Computed values

DD-r²SCAN gives the Sr_La defect in rhombohedral LaAlO₃ (net spin moment: 2 μB for charge +1, 1 μB for charge 0) (remark: such values missed their lab check) a vertical emission energy for radiative electron capture at charge state +1 of 4.57 eV and an E_abs for hole photoemission to the valence band from q = +1 (vertical) of 1.67 eV.

r²SCAN+rVV10 gives wurtzite AlN co-doped with Sr (25% of cation sites) and Hf (25% of cation sites) (no applied stress, one SQS realization with cell contents Al₂₄Sr₁₂Hf₁₂N₄₈) a mean bond length around Hf of 2.059 angstrom.

r²SCAN+rVV10 predicts that polar orthorhombic (Pca21) Hf0.5Zr0.5O2 with Zn on 3.12% of the cation sites and compensating vacancies on 1.56% of the O sites (clamped to the polar phase's (111) plane at -2% biaxial strain, in its own lowest orientation, one quasi-random Zr16Hf15ZnO63 cell) (remark: not checked against measurements) has a shortest cell edge in the pseudocubic setting of 5.010 angstrom, an intermediate axis length of the pseudocubic unit cell of 5.043 angstrom and a longest cell edge in the pseudocubic setting of 5.201 angstrom.

LDA gives polar orthorhombic (Pca21) HfO2 with Er on 6.25% of the cation sites and compensating vacancies on 1.56% of the O sites (clamped to the polar phase's (001) plane at -2% biaxial strain, in its own lowest orientation, one quasi-random Hf30Er2O63 cell) (remark: not checked against measurements) an energy above the polar Pca2_1 film of -25.2 meV per formula unit.

RPBE ΔSCF on r²SCAN+rVV10 geometries gives a C atom (bonded to O and Ru, and to 3 Co of the surface; one of 2 alike) of intact adsorbed tricarbonyl(1,3-cyclohexadiene)ruthenium on bare Co(0001) (coverage 1.19 per nm²) (remark: its lab check passed, but had no case like this) a C 1s binding energy (referenced to the Fermi level, calibrated to one measured line) of 285.25 eV.

r²SCAN+rVV10 predicts that the band of the bend of NH bonded to three Al (the 3rd highest in wavenumber of 4 such; 2 modes per cell) at the reacting site before the step N-H* + N-Hf(NH2)3* → (N)2Hf(NH2)2* + NH3 (earlier: HfCl4 binds at N-H and loses Cl as HCl, then NH3 replaces the grafted group's Cl with NH2, releasing HCl (three times)) on AlN(10-10), with one NH2 on each top Al and one H on each top N (0.9 nm² cell) (remark: not checked against measurements) has an IR intensity per cell from the dynamic dipole normal to the surface of 38 km/mol.

r²SCAN ΔSCF on r²SCAN+rVV10 geometries predicts that a Si atom (in SiH3; bonded to 3 H, and to S of the surface) of the adsorbed product of the step S-H* + SiH3(NiPr2) → S-SiH3* + HNiPr2 on zinc-blende ZnS(110) with one H₂S per top-layer Zn, one third dissociated to SH + H (0.82 nm⁻² coverage) (remark: not checked against measurements; the surface is metastable, as it has a lower form; the product may have lower forms) has a Si 2p3/2 binding energy shift relative to Si bonded to 3 H and N in gas-phase SiH₃(NiPr₂) of -0.94 eV, an initial-state Si 2p3/2 core-level binding-energy shift (reference: Si bonded to 3 H and N in gaseous SiH₃(NiPr₂)) of 0.50 eV and a final-state (screening) contribution to the Si 2p3/2 core-level shift relative to Si bonded to 3 H and N in gaseous SiH₃(NiPr₂) of -1.44 eV.

r²SCAN on HSE06 geometries gives the Si_Hf-Cuᵢ complex in monoclinic HfO₂ (P2₁/c) (charge 0, spin 1/2, about C1 symmetry, nucleus: O with 1 Si at 1.64 Å and 2 Hf at 2.10 to 2.17 Å, 3.36 Å from the atom with the most spin) (remark: in a test radical the isotropic part was over 25% off the all-electron value) an isotropic hyperfine parameter a for ¹⁷O of -34.3 MHz and an anisotropic ¹⁷O hyperfine coupling constant b (A∥ = a + 2b) of -6.46 MHz.

HISS predicts that Na on Ca's site in CaF2 (Fm-3m) (net spin 2 μB at charge +1 and 1 μB at charge 0) (remark: the carrier changes its orbital on the way; from an extrapolated curve; such barriers missed their lab check, and real ones can be far lower) has a classical barrier to hole trapping by the defect in charge state 0, from configuration-coordinate curves of 0.24 eV and an Eb (Marcus), hole capture, q = 0 of 0.29 eV.

collision-limit rate theory on PW6B95-D3(BJ)//ωB97X-D3(BJ) gives the gas-phase proton-transfer ligand exchange between CuI and (CH₃)₃CNH₂ forming Cu((CH₃)₃CNH) + HI (remark: the same calculation in ωB97M-V missed its lab check on rates; no saddle was found, and the real rate may be far lower; the pair may be trapped as a complex) a log10 of the upper-bound bimolecular rate constant in cm³/(molecule·s) at 100 °C (high-pressure limit) of -35.1, a log10 of the upper-bound bimolecular rate constant in cm³/(molecule·s) at 200 °C (high-pressure limit) of -29.7, a log10 of the upper-bound bimolecular rate constant in cm³/(molecule·s) at 300 °C (high-pressure limit) of -26.2 and a log10 of the upper-bound bimolecular rate constant in cm³/(molecule·s) at 400 °C (high-pressure limit) of -23.7.

ωB97M-V/SMD//B3LYP-D4 with 12 explicit outer waters and a learned potential's vibrations predicts that the aqueous conversion of [Sr(C10H12N2O8)(H2O)3]²⁻ (tricapped trigonal prismatic, singlet, ligand bound by 2 amine N and 4 carboxyl O) to [Sr(C10H12N2O8)(H2O)2]²⁻ (dodecahedral, singlet, ligand bound by 2 amine N and 4 carboxyl O) (balanced by liquid water; ligand, in any protonation state: ethylenediaminetetraacetate) (remark: not checked against measurements; unsure by about 10 kJ/mol) has a ΔG⦵ at 25 °C of 5.0 kJ/mol.

r²SCAN on rescaled PBEsol geometries gives a free-standing 1.13 nm thick (111) film of Pt (Fm3̄m) (5 atomic layers thick, top surface covered by an ordered fluorine overlayer at 7.5 atoms nm⁻², T = 300 K, current ∥ [101̄]) (remark: not checked against measurements) a width-normalised Sharvin conductance GSh/W of 21.3 G₀/nm, a ballistic conductance per unit area of 1.45 ×10¹⁵ S/m², a ballistic conductance per unit area normalised by its bulk value of 0.713, a ratio of electrical conductivity to that of the bulk for a common constant relaxation time of 0.456 and a ballistic conductance normalised by that of the bare film for the same transport direction of 0.777.

r²SCAN ΔSCF on HSE06 geometries predicts that an Al atom (bonded to 3 N at 1.86 Å; 2.1 Å from the defect's centre; 4.0 Å into the Al0.25Ga0.75N from the interface at the Ga face (0001) of GaN) at an N vacancy (charge +1; 6.1 Å into the Al0.25Ga0.75N from the interface at the Ga face (0001) of GaN) in a stack of fully strained Al₀.₂₅Ga₀.₇₅N epilayer on GaN(0001) (remark: atoms' shifts narrowly missed their lab check; one small model of the interface; the alloy is an ordered stand-in; the frozen core made Al's shifts 12% off in test molecules) has an Al 2p binding energy shift referenced to the average in the interior of defect-free Al₀.₂₅Ga₀.₇₅N of 0.81 eV.

r²SCAN gives AlAs (F4̄3m) (fully relaxed (001)[110] shear deformation) a stiffness of the softest long-wavelength acoustic mode at a shear strain of 28% of 10.0 GPa.

r²SCAN gives an O atom (bonded to 2 In and 2 Ga; 2.87 Å from the defect) at interstitial H (charge -1; as a hydroxyl; nearest metals Zn at 2.2 Å, In at 2.4 Å, In at 2.6 Å, In at 2.8 Å and Ga at 3.3 Å) in amorphous In-Ga-Zn oxide (In:Ga:Zn = 2:3:1) (remark: such values missed their lab check; a learned potential made the glass; metals trap two of the electrons, and in HSE06 such forms are almost never as stable as charge +1) a C_Q (e²qQ/h) of ¹⁷O of 2.46 MHz and an EFG tensor asymmetry of 0.40.

DD-r²SCAN predicts that the Cr_Zn defect in cubic ZnSe (net spin moment: 4 μB for charge 0, 5 μB for charge -1) has a mass-weighted structural difference ΔQ = (Σ mi ΔR_i²)^½ between charge states 0 and -1 of 2.75 amu^½ Å and a ΔR_max between charge states 0 and -1 of 0.10 angstrom.

RPBE//rev-vdW-DF2 predicts that H loss from cyclo[C(CF₃)CHC(CF₃)OSiHO]* to the surface, giving cyclo[C(CF₃)CHC(CF₃)OSiO]* + H*, on Ir(111) (remark: the saddle is mainly another motion than the bond's breaking) has an activation barrier relative to the adsorbed reactant of 0.51 eV.

r²SCAN+rVV10 predicts that HBr adsorbed on OH-terminated Si(111), with one OH on each top Si atom (associative (non-dissociative) adsorption at 0.87 nm⁻²) (remark: an idealized termination; at best metastable, as a reacted form is lower in r2SCAN+rVV10) has a surface distortion energy of 0.04 eV, a deformation energy of the adsorbate of 0.00 eV, an interaction energy between the deformed adsorbate and the deformed surface of -0.26 eV, a nonlocal dispersion contribution to the adsorption energy of -0.11 eV, a change in zero-point energy upon adsorption of 0.04 eV and a highest-frequency harmonic mode of the adsorbate of 2591 cm⁻¹.

HSE06 gives interstitial Co in zinc-blende SiGe (F-43m) (an ordered alloy, charge +1, spin 1, about Td symmetry, nucleus: Co with 4 Si at 2.45 to 2.46 Å and 6 Ge at 2.80 to 2.81 Å, part of the defect and with the most spin) (remark: transition-metal guests' couplings missed their lab check; the orbital term is left out, and may be large) a ⁵⁹Co principal A value of smallest magnitude of -123 MHz, a principal component of A(⁵⁹Co) with intermediate magnitude of -123 MHz, a principal value of A(⁵⁹Co) with the largest absolute value of -123 MHz and a cobalt-59 Fermi contact coupling due to core polarisation of -233 MHz.

transition-state theory with Eckart tunneling on PBE0-D3(BJ)//ωB97X-D3(BJ) predicts that the gas-phase ligand exchange InHCl2 + SiH4 → InH2Cl + SiH3Cl (remark: not checked against measurements) has a base-10 logarithm of the limiting high-pressure rate constant k∞ in cm³ molecule⁻¹ s⁻¹ at 100 °C of -23.2, a base-10 logarithm of the limiting high-pressure rate constant k∞ in cm³ molecule⁻¹ s⁻¹ at 200 °C of -21.1, a base-10 logarithm of the limiting high-pressure rate constant k∞ in cm³ molecule⁻¹ s⁻¹ at 300 °C of -19.6 and a base-10 logarithm of the limiting high-pressure rate constant k∞ in cm³ molecule⁻¹ s⁻¹ at 400 °C of -18.6.

PBE0-D3(BJ)/SMD//B3LYP-D4 with no outer waters and a literature proton hydration energy predicts that the aqueous half-reaction [VOF(OH)2] + H2O + e⁻ ⇌ [VOF(OH)2(H2O)]⁻ (remark: the same calculation in ωB97M-V/SMD missed its lab check; the method's mean absolute error on like measurements is 0.38 V) has a standard reduction potential on the SHE scale of 0.21 V.

rev-vdW-DF2 gives the reaction 3 MoF5(g) + 6 SiH3CH3(g) → Mo3Si(s) + 5 SiF3CH3(g) + 9 H2(g) + CH3(g) (remark: this method missed its lab check, putting depositions too far uphill) a ΔEel for the reaction of -17.90 eV, a reaction Gibbs energy at 200 °C with all gaseous species at partial pressures of 1 bar of -20.51 eV, a reaction Gibbs energy at 300 °C with all gaseous species at partial pressures of 1 bar of -20.98 eV and a reaction Gibbs energy at 400 °C with all gaseous species at partial pressures of 1 bar of -21.48 eV.

r²SCAN+rVV10//rev-vdW-DF2 predicts that the dissociation of CH₃CH(CH₂)CH₃* into CH₃C(CH₂)CH₃* and H* on the Al-terminated Al₃Ta(110) surface precovered with 17.2 Al atoms/nm² (cell cross-section 1.4 nm^2) (remark: the same calculation in rev-vdW-DF2 missed its lab check on clean surfaces' barriers; the surface itself rearranges) has an activation barrier relative to the adsorbed reactant of 0.92 eV.

r²SCAN predicts that a free-standing 0.61 nm diameter [111] nanowire of HfN (Fm3̄m) (20 atoms/cell, cell formula Hf₁₀N₁₀, 300 K, I ∥ wire axis) (remark: not checked against measurements; partly reconstructed from the ideal cut; magnetic here, unlike the bulk, perhaps spuriously; gapped, so only thermal carriers conduct and the value is very unsure; another spin state competes) has a ballistic Landauer conductance of 0.0045 G₀, a ballistic conductance per unit area of 0.0012 ×10¹⁵ S/m², a ballistic conductance per unit area normalised by its bulk value of 0.0010 and a ratio of electrical conductivity to that of the bulk for a common constant relaxation time of 0.0001.

transition-state theory on ωB97M-V//r²SCAN+rVV10 predicts that the reaction AsH3(g) → AsH2* + H* (dissociative adsorption; AsH2 goes to the Ga atom and H to the Sb atom) at two bonded surface atoms (bare Ga and bare Sb) on clean GaSb(110) surface (periodic surface cell, 1.58 nm²) (remark: r2SCAN+rVV10 missed its lab check on barriers) has a lg(r/s⁻¹) per free surface site, gas → TS, 1 Torr, 400 °C of -2.7, a lg(r/s⁻¹) per free surface site, gas → TS, 1 Torr, 550 °C of -1.6, a lg(r/s⁻¹) per free surface site, gas → TS, 1 Torr, 700 °C of -0.9, a log10 of the surface reaction rate constant in s⁻¹, starting from the adsorbed state, at 400 °C of 2.8, a log10 of the surface reaction rate constant in s⁻¹, starting from the adsorbed state, at 550 °C of 4.6 and a log10 of the surface reaction rate constant in s⁻¹, starting from the adsorbed state, at 700 °C of 5.9.

transition-state theory on PBEsol with r²SCAN+rVV10's prefactor predicts that a single Al adatom at a close-packed step of Au(100) (remark: the same calculation in r2SCAN+rVV10 missed its lab check on barriers) has a rate constant k(25 °C) per path for descent of the step by hopping of 7.5e-06 s⁻¹, a rate constant k(100 °C) per path for descent of the step by hopping of 0.031 s⁻¹, a rate constant k(250 °C) per path for descent of the step by hopping of 410 s⁻¹ and a rate constant k(400 °C) per path for descent of the step by hopping of 80000 s⁻¹.

rev-vdW-DF2//r²SCAN+rVV10 predicts that the reaction O-H* + Al(iBu)3 → O-Al(iBu)2* + isobutane (first ligand exchange) on α-cristobalite SiO₂(101) at a hydroxyl coverage of 4.9 nm⁻² (one OH per silanol Si) (slab area 1.63 nm² per cell) (remark: r2SCAN+rVV10 missed its lab check on barriers) has an Ea (from the adsorbed state) of 0.49 eV, a saddle-point energy relative to the reactant asymptote of -0.77 eV, a backward activation energy from the adsorbed product complex of 1.99 eV and an overall barrier for reaction and desorption, taken as the largest uphill energy difference from any earlier to any later state of 0.49 eV.

HSE06 on r²SCAN+rVV10 geometries predicts that a (110)-oriented SrTiO₃/SrHfO₃ perovskite superlattice (3/1 cation-layer period, stress-free, P21 symmetry) (remark: not checked against measurements) has a calculated bandgap energy of 3.86 eV.

HISS gives N substituting for O together with added F near the amorphous SiO₂/amorphous InGaZnO₄ interface (structural model 2) (z = 1.5 Å into amorphous InGaZnO₄, with z = 0 at interface 1) (remark: one site in one model; a metastable level in HSE06; the glass itself may hold the carrier; the defect moves or rebonds away from this site; includes a wider rearrangement of the stack; an unsure charge correction; its depth differs with its charge; the same calculation in HSE06 missed its lab check) a thermodynamic transition level ε(+3/+2) relative to the valence band maximum of amorphous InGaZnO₄ of 3.16 eV.

HSE06 gives interstitial Cl in rhombohedral Bi2Se3 (R-3m) (remark: the guest may have taken a host atom's site) a closest chlorine–bismuth distance, charge state -1 of 2.50 angstrom.

r²SCAN gives a hydroxyl's O at interstitial H (charge +1) in amorphous In-Ga-Zn-O (In:Ga:Zn = 1:2:1) (remark: such values missed their lab check; a learned potential made the glass; some sites include a lasting rearrangement of the glass) a ¹⁷O NMR quadrupolar coupling magnitude abs(C_Q), averaged over 32 sites of 6.08 MHz, a ¹⁷O C_Q magnitude (min of 32 sites) of 4.49 MHz, a ¹⁷O NMR quadrupolar coupling magnitude abs(C_Q), highest of 32 sites of 7.89 MHz, a 1σ spread in the magnitude of C_Q(¹⁷O) across 32 sites of 0.93 MHz, an average absolute quadrupolar coupling constant C_Q of O-17, 8 sites bonded to 2 Ga of 6.77 MHz and a ¹⁷O NMR quadrupolar coupling magnitude abs(C_Q), averaged over the 5 sites with 1 O–Ga and 1 O–Zn bonds each of 5.90 MHz.

LAK on r²SCAN geometries gives the metal with the most spin at an O vacancy holding one H (charge 0; with one electron trapped on metals) in amorphous indium zinc oxide with an atomic In:Zn ratio of 1:2 (remark: not checked against measurements; a learned potential made the glass; the isotropic part lacks core polarization; such forms are almost never the stable ones; some sites may ionize in a larger cell) an isotropic ¹¹⁵In hyperfine coupling, mean over 6 sites where that is In of 2649 MHz, a minimum isotropic ¹¹⁵In hyperfine coupling constant among 6 sites where that atom is In of 1456 MHz, an isotropic ¹¹⁵In HFCC (maximum over 6 sites with In as that atom) of 5873 MHz and a site-to-site 1σ variation in the isotropic hyperfine coupling of ¹¹⁵In over the 6 sites where that is In of 1642 MHz.